Computed values

Formula & System & Theory & Remark & Log10 of the net rate per site in s⁻¹, ignoring competing reactions (250 °C) & Log10 of the net rate per site in s⁻¹, ignoring competing reactions (400 °C) & Log10 of the net rate per site in s⁻¹, ignoring competing reactions (550 °C) \\
\hline
OH-terminated monoclinic HfO$_2$($\bar{1}$11) (2.3 terminal and 2.3 bridging OH nm⁻²) & reaction O-H* + MoO2Cl2 → O-MoO2Cl* + HCl at a full inhibitor layer of (dimethylamino)trimethylsilane (bound by SiMe3(NMe2) + H* → SiC3H9* + C2H7N; 3.1 per nm²), less one molecule per cell,, lateral cell area 1.31 nm², under 10 Pa of gas & transition-state theory on optB88-vdW//r2SCAN+rVV10 & not checked against measurements; a lower path may exist; from a constrained structure, not a true saddle; the reference layer relaxed to a lower form; the top may be a constrained point on the way into the layer; with estimated vibrations & -1.9 & 0.6 & 0.5 \\